First-principles data

When a 2D sheet of Sb$_{2}$Te$_{2}$S is calculated with LDA, the E$_{form}$ is -0.06 eV/atom.
When monoclinic Ge$_{2}$Sn$_{3}$SiN$_{8}$ (Cm) is calculated with PET-OMat-S (machine-learned potential), the E$_{form}$ is 0.02 eV/atom.
When monoclinic Li$_{6}$Cl$_{5}$Br (P2/m) is calculated with PBEsol, the lattice constant a is 6.278 Å, the unit cell dimension b is 3.624 Å and the lattice parameter c is 8.870 Å.
We ran PBEsol on a neutral H interstitial in BaMn2Sb2 (I4/mmm) (25-atom cell) and found that its net magnetic moment of the simulation cell (spin only) is 0.926 μ_B and its largest atomic spin magnetic moment is 3.494 μ_B.
We ran RPBE on the neutral silicon vacancy (next to 2 Co and 2 Ni) in orthorhombic Co$_{3}$NiSi$_{8}$ (Pmmm) (supercell of 24 atoms) and found that its electronic DOS in a window of about ±0.4 eV centered on the Fermi energy is 0.356 states/eV per atom.
When the (001) surface of GdN (Fm-3m) (14.8 Å film) is calculated with PBEsol, the E$_{surf}$ is 1.00 J m-2.
We ran PBE0@PBE on a sheet of GaSBr (Pmmn) (2 layers) and found that its electron affinity χ is 4.36 eV.
When Cd3S2Se (P-3m1) is calculated with r2SCAN+D3(BJ) (remark: doubtful: the average over energy may be far from the value at the Fermi level itself, and can even change the other way), the electronic DOS in a window of about ±0.4 eV centered on the Fermi energy is 0.089 states/eV per atom.